Simulation summary

At the PET-MAD-S 1.6 (machine-learned potential) level, hexagonal HfMoN2 [P-6m2] shows a bulk modulus of 229 GPa.
At the LDA (VWN) level, the (111) facet of L12 TiZn3 (4.5 Å film) (remark: doubtful: it includes the strain energy of another functional's geometry) shows a surface energy of 1.58 J/m².
At the r2SCAN+rVV10 level, an ultrathin sheet of monoclinic ZnWO4 [C2/c] (1 layer) shows a cleavage energy of 0.43 J/m².
According to PET-OMAD-S (machine-learned potential), rhombohedral B2NP [R3m] has a formation energy of -0.38 eV per atom.
According to DFT-PBE, L10 NiZn [P4/mmm] (under +3% of biaxial strain in the (001) plane) has a lattice constant a of 2.792 Å and a lattice constant c of 3.133 Å. As measured, unstrained NiZn (tetragonally distorted CsCl type, P4/mmm) has a = 2.747, c = 3.178 Å.
According to DFT-PBEsol, the (110) facet of galena (PbS) [Fm-3m] (8.5 Å film) has an ionization energy of 4.50 eV. Measurements on PbS (Fm-3m) find an ionisation energy of 5 eV (photoemission threshold).
According to WC, hcp Ni [P6_3/mmc] has a magnetic moment of 0.62 μB per atom. In the lab, Ni (fcc, Fm-3m) shows a saturation moment per atom of 0.604 μB.
According to DFT-PBE, Y substituting for Sr in SrAl4 [I4/mmm] (1 in 5) has a density of states within about 0.4 eV of the Fermi level of 0.343 states/eV per atom.
At the RPBE+D3 level, orthorhombic Al2PCl [Pmn2_1] shows a volume of 25.3 Å³ per atom.
At the DFT-PBE level, tetragonal CdHg4Te5 [I-4m2] shows a bulk modulus of 34 GPa.
At the DFT-PBEsol level, the (0001) facet of trigonal WCoAl [P3_112] (6.4 Å film) shows a work function of 4.52 eV.
At the DFT-PBE level, the (11-20) facet of rhombohedral MgS2 [R-3m] (4.0 Å film) shows an ionization energy of 5.72 eV.
At the DFT (LDA) level, an ultrathin sheet of monoclinic TiSn3S7Se [Cm] (2 layers) (remark: doubtful) shows an ionization energy of 6.66 eV.
According to DFT-PBEsol, the (110) facet of L10 MnGa [P4/mmm] (9.4 Å film) has a density of states within about 0.2 eV of the Fermi level of 0.708 states/eV per atom, a spin polarisation near the Fermi level of -4.57 % and a largest spin moment on one atom of 2.932 μB.
According to DFT-PBE, the (0001) surface of alpha-quartz GeO2 [P3221] (7.6 Å film) has an ionization energy of 8.26 eV.
At the DFT-PBEsol level, a neutral Al-on-P antisite in GaAl2PAs2 [P3m1] (24-atom cell, from the pure elements) shows a formation energy of 3.45 eV.
According to DFT-PBEsol, a (11-20) film of AlCu (about 10 Å thick, with Sn for the outermost Al) has a density of states within about 0.2 eV of the Fermi level of 0.223 states/eV per atom.
According to HSE06@PBE, the (010) surface of Ga3AlAs4 [Cm] (10.2 Å film) has a calculated band gap of 1.88 eV. In experiments on Ga0.75Al0.25As (alloy, F-43m), the band gap is 1.81 eV (film, 300 K, direct, reflectivity).
According to DFT-r2SCAN, the (010) facet of orthorhombic AgInS2 [Pna2_1] (16.3 Å film) has an ionization energy of 6.03 eV.
At the rev-vdW-DF2 level, an ultrathin sheet of 1T-PtS2 [P-3m1] (4 layers) shows a mean distance to the nearest neighbour of 2.400 Å, a height between the outermost atoms of 17.17 Å and a mean spacing of the layers of 4.903 Å.
According to DFT-PBE, the (11-20) facet of WC-type MoP (9.7 Å film) has a density of states within about 0.2 eV of the Fermi level of 0.911 states/eV per atom.
At the rev-vdW-DF2 level, the (11-20) surface of Pb2SSe [R-3m] (4.3 Å film) shows an electron affinity of 3.40 eV.
At the DFT-PBE level, a (111)-oriented film of Ag3Au (about 9 Å thick, with Sb for the outermost Au) shows a work function of 4.40 eV.
At the PET-OMAD-S (machine-learned potential) level, V(Sn)[0] in monoclinic SnSi5 [P2_1/m] (24-atom cell, Sn-rich) shows a formation energy of 2.89 eV.